DFT results

At the r2SCAN level, amorphous Zr57Ta31Al12 oxide (remark: a learned potential made the glass) shows an ε_s of 19.6.
According to r2SCAN+rVV10, glassy Si29.1Al3.5Mg2.1O65.4 (remark: a learned potential made the glass) has a density of 2.291 g/cm³, an E-modulus of 70.2 GPa, a mean cationic coordination number ⟨CN⟩ of 4.03, a mean bond distance of 1.658 Å and a per-atom formation energy of -2.97 eV atom⁻¹.
According to r2SCAN+rVV10, glassy Hf27.3La7.3O65.5 (remark: a learned potential made the glass) has a density of 8.699 g/cm³, an E-modulus of 133 GPa, a mean cationic coordination number ⟨CN⟩ of 6.52, a mean bond distance of 2.201 Å and a per-atom formation energy of -3.76 eV atom⁻¹.
At the r2SCAN level, amorphous nickel-yttrium-tantalum (53 at.% Ni, 42 at.% Y and 5 at.% Ta) (remark: a learned potential made the glass) shows a density of 6.779 g/cm³, a mean coordination of 11.6, a mean bond distance of 2.972 Å and a per-atom formation energy of -0.249 eV atom⁻¹.
At the r2SCAN with HSE06's shift level, glassy arsenic-antimony-tellurium (21 at.% As, 32 at.% Sb and 47 at.% Te) (remark: a learned potential made the glass; this method failed a lab check: Tauc gap, between like materials) shows a theoretical Tauc gap of 0.646 eV.
According to r2SCAN with HSE06's shift, glassy Zn13.6Si11.2Sn8.5Ga5.4O61.2 (remark: a learned potential made the glass) has a n at 633 nm of 1.817.
According to r2SCAN+rVV10, glassy Zn31.5In14.8O53.7 (remark: a learned potential made the glass) has a density of 6.110 g/cm³, an E-modulus of 96.4 GPa, a mean cationic coordination number ⟨CN⟩ of 4.59, a mean bond distance of 2.052 Å and a per-atom formation energy of -1.61 eV atom⁻¹.
According to r2SCAN with HSE06's shift, glassy Ta24Hf5.3O70.7 (remark: a learned potential made the glass) has a theoretical Tauc gap of 4.77 eV and a n at 633 nm of 2.099.
At the r2SCAN level, glassy Si0.85N0.15:H (20 at.% H, 2.341 g/cc) (remark: a learned potential made the glass) shows an ε_s of 15.6.
According to r2SCAN, amorphous cobalt-silicon-boron (72 at.% Co, 18 at.% Si and 10 at.% B) (remark: a learned potential made the glass) has a density of 7.776 g/cm³, a mean coordination of 12.2, a mean bond distance of 2.451 Å and a per-atom formation energy of -0.0732 eV atom⁻¹.
According to r2SCAN with HSE06's shift, amorphous In70Ge30 oxide (remark: a learned potential made the glass) has a n at 633 nm of 2.024.
At the r2SCAN with HSE06's shift level, glassy Ge16.7Ti10.3Si6.3O66.7 (remark: a learned potential made the glass) shows a theoretical Tauc gap of 4.70 eV and a n at 633 nm of 1.783.
At the r2SCAN with HSE06's shift level, glassy Hf20.8Al9.5Si7.6O44.8N17.4 (remark: a learned potential made the glass) shows a theoretical Tauc gap of 3.90 eV and a n at 633 nm of 2.074.
According to r2SCAN with HSE06's shift, glassy arsenic-tellurium-selenium (36 at.% As, 40 at.% Te and 24 at.% Se) (remark: a learned potential made the glass; this method failed a lab check: Tauc gap, between like materials) has a theoretical Tauc gap of 0.868 eV.
At the r2SCAN with HSE06's shift level, glassy Zr26.1Y9.7O59.1N5.1 (remark: a learned potential made the glass) shows a theoretical Tauc gap of 4.15 eV and a n at 633 nm of 2.175.
At the r2SCAN level, glassy In15.5Zn14.7Sn10.6O59.2 (remark: a learned potential made the glass) shows an ε_s of 15.5.
At the r2SCAN with HSE06's shift level, amorphous Al40Ti38Hf22 oxide (remark: a learned potential made the glass) shows a theoretical Tauc gap of 4.28 eV and a n at 633 nm of 2.061.
According to HSE06, glassy Si37.5O37.5N25 (remark: a learned potential made the glass) has a theoretical bandgap energy with band tails included of 4.67 eV.
According to r2SCAN, glassy Hf19.3Nb6.6Ti3.6Al3.3O67.2 (remark: a learned potential made the glass) has an ε_s of 18.2.
At the r2SCAN+rVV10 level, glassy SiC0.059N0.118 (2.478 g/cc) (remark: a learned potential made the glass) shows an E-modulus of 133 GPa, a mean bond distance of 2.219 Å, a per-atom formation energy of 0.0849 eV atom⁻¹ and a pressure P of 0.62 GPa.
At the r2SCAN+rVV10 level, glassy germanium-selenium-sulfur (8 at.% Ge, 61 at.% Se and 31 at.% S) (remark: a learned potential made the glass) shows a density of 3.590 g/cm³, an E-modulus of 11.9 GPa, a mean coordination of 2.16, a mean bond distance of 2.282 Å and a per-atom formation energy of 0.0211 eV atom⁻¹.
According to r2SCAN with HSE06's shift, glassy Si19.9Zr8.5Al7.1O58N6.4 (remark: a learned potential made the glass) has a theoretical Tauc gap of 4.87 eV and a n at 633 nm of 1.731.
According to r2SCAN, amorphous Si91Y9 oxynitride with 17% N (remark: a learned potential made the glass) has an ε_s of 5.53.
At the r2SCAN with HSE06's shift level, amorphous Hf61Al39 oxynitride with 24% N (remark: a learned potential made the glass) shows a theoretical Tauc gap of 4.13 eV and a n at 633 nm of 2.112.